Computed values

At the r2SCAN level, NiPd2Cu (#123) shows an average QTAIM charge of Ni of 0.32 e, an average QTAIM charge of Pd of -0.27 e and an average QTAIM charge of Cu of 0.23 e.
At the r2SCAN level, Ba2ZnGe2OS6 (P-421m) shows an average QTAIM charge of Ba of 1.55 e, an average QTAIM charge of Zn of 1.00 e, an average QTAIM charge of Ge of 1.68 e, an average QTAIM charge of O of -1.32 e and an average QTAIM charge of S of -1.02 e.
According to r2SCAN, Eu3IrO7 (#63) has an average QTAIM charge of Eu of 2.05 e, an average QTAIM charge of Ir of 2.09 e and an average QTAIM charge of O of -1.17 e.
According to r2SCAN+rVV10, AgAuSe (#9) has an average QTAIM charge of Ag of 0.36 e, an average QTAIM charge of Au of -0.06 e and an average QTAIM charge of Se of -0.29 e.